Simulation summary

r2SCAN+rVV10 predicts that hexagonal Hf(10-11) deposited on tetragonal Pr2O2Te(103) has a shortest distance across the interface of 2.08 Å and a potential step due to the interface dipole of 1.65 eV.

r2SCAN+rVV10 gives tetragonal TiAl3(112) deposited on rhombohedral BaSnF6(10-10) a shortest distance across the interface of 1.77 Å and a potential step due to the interface dipole of -0.50 eV.

r2SCAN+rVV10 predicts that MgCu2-type YNi2(111) deposited on orthorhombic Ag2SeO4(001) has a shortest distance across the interface of 1.92 Å and a potential step due to the interface dipole of -1.57 eV.

r2SCAN+rVV10 gives tetragonal W2B(211) deposited on monoclinic GaTe(20-1) a shortest distance across the interface of 2.78 Å and a potential step due to the interface dipole of 0.19 eV.